Computed values

1. amorphous HfO2 between TiN(001) electrodes with 5.2 more O per nm², F on N's site (in the electrode's outer plane; nearest its centre are F at 0.0 Å, Ti at 2.2 Å and Ti at 2.2 Å) in a stack: PBEsol on r²SCAN geometries (remark: atoms' shifts narrowly missed their lab check; one small model of the interface; the stack has a lower, rebuilt form; includes a wider rearrangement of the stack; atoms move off their sites) initial-state Ti 2p binding-energy shift caused by the defect (one atom 2.2 Å from the defect's centre, the lower in value of 2 sorts there) 0.01 eV, initial-state Ti 2p binding-energy shift caused by the defect (one atom 2.2 Å from the defect's centre, the higher in value of 2 sorts there) 0.39 eV, initial-state Ti 2p binding-energy shift caused by the defect (one atom 2.3 Å from the defect's centre, the lower in value of 2 sorts there) -0.18 eV, initial-state Ti 2p binding-energy shift caused by the defect (one atom 2.3 Å from the defect's centre, the higher in value of 2 sorts there) -0.04 eV, initial-state O 1s binding-energy shift caused by the defect (one atom 2.5 Å from the defect's centre) 0.05 eV, initial-state O 1s binding-energy shift caused by the defect (one atom 2.7 Å from the defect's centre) -0.03 eV